BF3 on Mo(321) was studied in r2SCAN+rVV10//rev-vdW-DF2 (remark: the same calculation in rev-vdW-DF2 missed its lab check), where its adsorbate binding energy (negative = attractive) equals -1.04 eV and its energy of formation from HF(g), BH3(g) and H2(g) equals -5.34 eV.
Within rev-vdW-DF2//r2SCAN+rVV10, the reaction [C4H9O3P]H* + MoCl5 → [C4H9O3P]MoCl4* + HCl at a full inhibitor layer of butylphosphonic acid (bound by BuPO3H2 → PC4H10O3* + ½ H2; 5.6 per nm²), less one molecule per cell, on TiN (100), bare (simulation cell cross-section 1.78 nm²) (remark: not checked against measurements; an unconfirmed saddle) is found to have a saddle-point energy relative to the isolated reactants of 0.10 eV.
the reaction Ru(Cp)* + H* → Ru* + CpH* on Ru(0001) was studied in r2SCAN+rVV10//rev-vdW-DF2 (remark: the same calculation in rev-vdW-DF2 missed its lab check; the saddle is only one stage's, and another may be higher; DFT didn't follow the whole path), where its ΔE‡ from the separately adsorbed reactants equals 1.70 eV.
An O atom (neighbours Ga at 1.90 Å (which has 4 O), Ga at 1.90 Å (4 O), Zn at 2.09 Å (4 O), Zn at 2.20 Å (5 O); 2.72 Å from the defect) at an O vacancy (charge +2; the missing O was bonded to 1 Ga and 3 Zn; nearest metals Zn at 2.1 Å, Zn at 2.6 Å, Zn at 2.7 Å, Ga at 2.9 Å and In at 3.5 Å) in InGaZnO4 (amorphous) was studied in r2SCAN with a full core hole (remark: such values missed their lab check; a learned potential made the glass), where its O K-edge XAS onset shift vs. the same atom in the defect-free structure equals -0.18 eV and its O K-edge XAS spectral centroid relative to that of the same atom in the absence of the defect equals 0.11 eV.
An O atom (bonded to 1 In and 2 Ga at 1.81 to 2.31 Å) in amorphous indium gallium zinc oxide with an atomic ratio of In:Ga:Zn = 1:3:2 (pristine, quenched model 4) was studied in LAK on r2SCAN geometries (remark: such values missed their lab check; a learned potential made the glass; the sign means little, as η is near 1), where its ¹⁷O quadrupolar coupling constant C_Q equals -4.74 MHz.
SiBrN(CH3)2* → N(CH3)2* + SiBr* on Si-terminated C54-TiSi2(111) was studied in r2SCAN+rVV10//rev-vdW-DF2 (remark: the same calculation in rev-vdW-DF2 missed its lab check), where its activation energy (E_a) relative to the adsorbed reactant state equals 0.61 eV.
Within hybrid DFT (HSE06), the Σ43 (335)[1-10] symmetric tilt grain boundary in diamond-cubic Si (remark: not checked against measurements; may depend on the cell's size) is found to have a GBE (grain boundary energy) of 0.375 J/m².
silicon carbide in P6_3mc, hexagonal (4H, biaxial tension, ε_xx = ε_yy, σ_zz = 0, z ⊥ (0001)) was studied in DFT (r2SCAN) (remark: on a k-mesh that may miss the band edges), where its theoretical band gap at 10% biaxial strain equals 1.73 eV, its theoretical band gap at 12% biaxial strain equals 1.62 eV, its theoretical band gap at 14% biaxial strain equals 1.55 eV, its theoretical band gap at 16% biaxial strain equals 1.24 eV, its theoretical band gap at 18% biaxial strain equals 0.94 eV and its theoretical band gap at 20% biaxial strain equals 0.59 eV.